Fe1 Mo3 Nb4 (space group Pmmm) was studied in DFT (PBEsol), where its unit-cell parameter a equals 3.164 angstrom, its lattice constant b equals 4.467 angstrom, its c lattice constant equals 8.889 angstrom, its ρ equals 9.455 g/cm3, its mean NN distance equals 2.691 angstrom and its average distance between Fe and its 8 nearest neighbours equals 2.704 angstrom. Te_{P} (site 2 of 6) in B2 Ga2 P3 Sb1 (space group P1) (1 in every 12 substituted) was studied in r2SCAN meta-GGA, where its unit-cell parameter a equals 3.723 angstrom, its lattice constant b equals 8.300 angstrom, its c lattice constant equals 9.651 angstrom, its mean dopant–nearest-neighbour distance equals 2.292 angstrom and its relative change in mean atomic volume equals 2.768 %. Mo3 Rb1 Se3 (space group P6_3/m) was studied in r2SCAN meta-GGA, where its unit-cell parameter a equals 9.424 angstrom, its c lattice constant equals 4.495 angstrom, its ρ equals 5.862 g/cm3, its mean NN distance equals 2.768 angstrom and its minimum interatomic distance equals 2.628 angstrom. Experimentally, it has a = 9.27, c = 4.48 Å. Within rVV10, Ta_{Mo} in Mo1 Te8 Ti2 W1 (space group Pmm2) (1 in every 4 substituted) is found to have a unit-cell parameter a of 3.680 angstrom, a lattice constant b of 13.89 angstrom, a c lattice constant of 6.452 angstrom, an average bond length at the dopant site (6 nearest neighbors) of 2.824 angstrom and a relative change in mean atomic volume of 0.540 %. Within r2SCAN+D3(BJ), I_{S} (site 1 of 3) in S3 Ti1 (space group P2_1/m) (16.7% I-doped) is found to have a unit-cell parameter a of 5.490 angstrom, a lattice constant b of 3.439 angstrom, a c lattice constant of 9.093 angstrom, a mean dopant–nearest-neighbour distance of 2.732 angstrom and a relative change in mean atomic volume of 14.83 %. Within HSE06 hybrid DFT, Ca2 N3 Nb1 (space group C2/c) is found to have a unit-cell parameter a of 10.34 angstrom, a lattice constant b of 6.727 angstrom, a c lattice constant of 5.928 angstrom, a ρ of 3.887 g/cm3, a mean NN distance of 2.092 angstrom and a conventional unit cell angle β of 116.9 °. Within HSE06 hybrid DFT, ordered NaCl0.8Br0.2 (space group C2/m) is found to have a unit-cell parameter a of 13.42 angstrom, a lattice constant b of 4.046 angstrom, a c lattice constant of 9.918 angstrom, a ρ of 2.385 g/cm3, a mean NN distance of 2.816 angstrom and a conventional unit cell angle β of 119.5 °. Ge_{Si} in Re4 Si2 Y1 (space group P4_2/mnm) (1 in every 8 substituted) was studied in r2SCAN meta-GGA, where its unit-cell parameter a equals 7.363 angstrom, its c lattice constant equals 4.139 angstrom, its average bond length at the dopant site (6 nearest neighbors) equals 2.547 angstrom and its relative change in mean atomic volume equals 0.448 %. Within r2SCAN meta-GGA, Al1 N3 Si1 Zn1 (space group P1) is found to have a unit-cell parameter a of 4.967 angstrom, a lattice constant b of 5.370 angstrom and a c lattice constant of 5.375 angstrom. Al_{Hg} in Cd1 Hg1 Te4 Zn2 (space group Cm) (1 in every 4 substituted) was studied in r2SCAN meta-GGA, where its unit-cell parameter a equals 16.48 angstrom, its lattice constant b equals 4.459 angstrom, its c lattice constant equals 7.808 angstrom, its average bond length at the dopant site (4 nearest neighbors) equals 2.676 angstrom and its relative change in mean atomic volume equals -0.271 %. Within r2SCAN meta-GGA, Zr substituting for Hf in HfTi3Nb2N6 (space group P4/mmm) (1 in 4) is found to have a unit-cell parameter a of 3.087 angstrom, a c lattice constant of 13.04 angstrom, an average bond length at the dopant site (6 nearest neighbors) of 2.227 angstrom and a relative change in mean atomic volume of 0.113 %. Within HSE06 hybrid DFT, Ge substituting for W in BaWO4 (space group C2/c) (1 in 4) is found to have a unit-cell parameter a of 5.650 angstrom, a c lattice constant of 12.78 angstrom, an average bond length at the dopant site (4 nearest neighbors) of 1.767 angstrom and a relative change in mean atomic volume of 0.199 %. Within r2SCAN meta-GGA, Au5 In2 Pd1 (space group Pbam) is found to have a unit-cell parameter a of 6.010 angstrom, a lattice constant b of 11.63 angstrom and a c lattice constant of 4.112 angstrom. Si_{Sn} in pyrochlore Gd2Sn2O7 (1 in every 8 substituted) was studied in DFT (PBEsol), where its unit-cell parameter a equals 10.36 angstrom, its average bond length at the dopant site (6 nearest neighbors) equals 1.838 angstrom and its relative change in mean atomic volume equals -2.658 %. ordered In0.5Ga0.5F3 (space group P-31c) was studied in r2SCAN meta-GGA, where its unit-cell parameter a equals 4.991 angstrom and its c lattice constant equals 9.335 angstrom. Within r2SCAN meta-GGA, Au3 Cu4 Rh1 (space group C2/m) is found to have a unit-cell parameter a of 5.698 angstrom, a lattice constant b of 5.696 angstrom, a c lattice constant of 7.472 angstrom, a ρ of 14.04 g/cm3, a mean NN distance of 2.631 angstrom and a conventional unit cell angle β of 112.4 °.